Calculated properties

We ran phonons alone in PBEsol, at 300 K on Cd2Ba2I (P6_3/mmc, hexagonal) and found that its mean free path of electrons at 300 K is 6.3 nm.
We ran phonons alone in PBEsol, at 300 K on Ga2Sr2S (R-3m, rhombohedral) and found that its mean free path of electrons at 300 K is 8.2 nm.
We ran phonons alone in PBEsol, at 300 K on Ir2YGe2 (I4/mmm, tetragonal) and found that its mean free path of electrons at 300 K is 7.3 nm.
When V2CP MAX phase (P6_3/mmc, hexagonal) is calculated with phonons alone in r2SCAN, at 300 K, the mean free path of electrons at 300 K is 6.9 nm.
We ran phonons alone in PBEsol, at 300 K on LaIr2Si2 (I4/mmm) and found that its mean free path of electrons at 300 K is 9.0 nm.
When Bi2LiNa (P4/mmm, tetragonal) is calculated with phonons alone in PBEsol, at 300 K, the mean free path of electrons at 300 K is 7.5 nm.
When TaIn2Se2 (R3m, rhombohedral) is calculated with phonons alone in PBEsol, at 300 K, the mean free path of electrons at 300 K is 6.3 nm.
When KZn2As2 (I4/mmm) is calculated with phonons alone in PBEsol, at 300 K, the mean free path of electrons at 300 K is 6.4 nm.
When In4K (I4/mmm, tetragonal) is calculated with phonons alone in PBEsol, at 300 K, the mean free path of electrons at 300 K is 10.8 nm.
When Pd3Li2Na (R3m, rhombohedral) is calculated with phonons alone in PBEsol, at 300 K, the mean free path of electrons at 300 K is 26.6 nm.
We ran phonons alone in PBEsol, at 300 K on PdAg2Hg (P4/mmm) and found that its mean free path of electrons at 300 K is 34.3 nm.
When RuCoCaAs2 (I-4m2, tetragonal) is calculated with phonons alone in PBEsol, at 300 K, the mean free path of electrons at 300 K is 3.5 nm.
We ran phonons alone in PBEsol, at 300 K on SnCuSc (P6_3mc, hexagonal) and found that its mean free path of electrons at 300 K is 27.1 nm.
We ran phonons alone in PBEsol, at 300 K on ScNi2Al (Fm-3m) and found that its mean free path of electrons at 300 K is 7.4 nm.
We ran phonons alone in r2SCAN, at 300 K on Ti5Si3O (P6_3/mcm, hexagonal) and found that its mean free path of electrons at 300 K is 4.9 nm.
When AuCuPt2 (R-3m, rhombohedral) is calculated with phonons alone in PBEsol, at 300 K, the mean free path of electrons at 300 K is 24.9 nm.